- Li$_{24}$CuZn$_7$P$_4$ (P3m1): r2SCAN ΔH$_f$ -0.39 eV atom⁻¹
- SiAs$_2$O$_5$ (110) (Cmc2$_1$): r2SCAN surface energy γ 0.03 J/m²
- La$_2$Tm$_3$Ru$_2$ (100) (C2/c), same orientation, cut at a different position: r2SCAN surface energy γ 1.04 J/m²
- RbNi$_{12}$Be$_8$CdAs$_4$ (Pmmm): r2SCAN net magnetization 0.00 μ_B/atom